Simulation summary

formula, case, method, remark, result
"SiO2(101) (α-cristobalite, 4.9 single silanols/nm²)", "band of the Si-O stretch of OH bonded to Hf and Si (one mode per cell) at the reacting site after the step Hf-O-H* + SiCl4 → Hf-O-SiCl3* + HCl (earlier: HfCl4 binds at O-H and loses Cl as HCl, then H2O replaces the grafted group's Cl with OH, releasing HCl (three times)), cell covering 1.6 square nanometres", DFT-PBEsol, such values missed their lab check in r2SCAN+rVV10; another conformer than in r2SCAN+rVV10; the product may have lower forms, harmonic wavenumber 815 cm-1
β-Si3N4(0001) with 6.0 NH2 and 6.0 NH per nm², "loss peak (mostly the N-H stretch of weakly hydrogen-bonded NH bonded to two Si) in the infrared difference spectrum (after less before, reacting groups only, field normal to the surface, 20 cm-1 line width) of the step N-H* + HfBr4 → N-HfBr3* + HBr, 1.5 nm² cell", r²SCAN+rVV10, such values missed their lab check in r2SCAN+rVV10; the product may have lower forms, harmonic wavenumber 3395 cm-1
pristine Ru(0001) slab, "band of the symmetric C-H stretch of CH3 bonded to C (one mode per cell) at the reacting site before the step Et* → CH2=CH2* + H* (earlier: Et is adsorbed alone), cell covering 1.0 square nanometres", r²SCAN+rVV10, such values missed their lab check in r2SCAN+rVV10, harmonic wavenumber 2993 cm-1; anharmonic wavenumber (Morse estimate) 2863 cm-1; harmonic wavenumber with D in place of H 2150 cm-1
"zinc-blende ZnS(110), with one H2S for each top Zn, a third of them split into SH and H", "band of the S-H stretch of hydrogen-bonded SH2 bonded to Zn (the higher in wavenumber of 2 such; one mode per cell) at the reacting site before the step S-H* + HfCl4 → S-HfCl3* + HCl, 1.2 nm² cell", rev-vdW-DF2, -, harmonic wavenumber 2168 cm-1
OH-terminated α-Al2O3(0001) with 15.3 bridging OH nm⁻², "band of the antisymmetric deformation of SiH3 bonded to O (mixed with the O-Si stretch of SiH3 bonded to O; 2 modes per cell) at the reacting site after the step O-H* + SiH3(NSi2H6) → O-SiH3* + disilazane, cell covering 1.4 square nanometres", DFT-PBEsol, such values missed their lab check in r2SCAN+rVV10; the product may have lower forms, harmonic wavenumber (intensity-weighted mean) 902 cm-1
AlN(10-10) (bare), "band of the antisymmetric N-C stretch of CH3 bonded to N (mixed with the rock of CH3 bonded to N; the 2nd highest in wavenumber of 3 such; one mode per cell) at the reacting site after the step Hf(NMe2)4 → Hf(NMe2)3* + NMe2*, cell covering 0.9 square nanometres", HSE06-D3(BJ), the product may have lower forms, harmonic wavenumber 1166 cm-1
4H-carborundum, "Si–P complex (Si(C)–P(C)), 4H polytype, charge +1, Cs symmetry, local vibrational mode: the 3rd highest of 3, mainly a stretch of Si-Si, in a phonon gap", PBEsol at r²SCAN's lattice, "its lab check passed, but had no case like this", harmonic wavenumber 637 cm-1
CuAu-I ordered GaInAs2, "H–C complex (H(i)–C(As)), In and Ga in alternate (001) planes (the real alloy is mostly random), charge 0, Cs symmetry, local vibrational mode: the 4th highest of 6", DFT-r2SCAN, the structure may be metastable in r2SCAN, harmonic wavenumber 573 cm-1; harmonic wavenumber (D in place of the defect's H) 511 cm-1; harmonic wavenumber (¹³C in place of ¹²C at the defect's C) 555 cm-1